| formula | symmetry | system | method | remark | result |
|---|---|---|---|---|---|
| C15 Laves phase TaV2 | - | point defect Ga_V, 1 in every 16 substituted | HSE06 | doubtful: it includes the strain energy of another functional's geometry | ΔE_sub -1.1 eV |
| Ta4Pd | P-1 | - | rVV10 | - | electronic density of states near the Fermi level (within about 0.4 eV) 0.863 states/eV per atom |
| tetragonal perovskite strontium hafnate | - | - | PBEsol | - | mean atomic volume 13 Å³ per atom |
| Mg2TiO4 | Pbam | V substituting for Ti, 1 in 4 | HSE06 | doubtful: it includes the strain energy of another functional's geometry | ΔE_sub 1.9 eV |
| orthorhombic CsRbPdSe2(010) slab | #44 | 15.2 Å thick film | HSE06 | - | VBM depth below vacuum 4.5 eV |
| orthorhombic LaPd4Zn | #65 | neutral point defect V_Pd (8-fold site), relative to the pure elements, supercell of 36 atoms | optPBE-vdW | doubtful: it includes the strain energy of another functional's geometry | E_form 1.4 eV |
| TiNb2Pt | P42/mmc | Sc substituting for Ti, 1 in 8 | r2SCAN+SOC | - | electronic density of states near the Fermi level (within about 0.4 eV) 0.788 states/eV per atom |
| tetragonal PdZn8(100) slab | #139 | 8.1 Å thick film | HISS | doubtful | electronic density of states near the Fermi level (within about 0.2 eV) 0.304 states/eV per atom |